Calculated properties

At the derived from r2SCAN, and from the RPA on the lowest face (on RPBE's orbitals, with r2SCAN's relaxation) level, KCaCO3F (P-6m2) shows a RPA Griffith toughness of 0.282 MPa √m.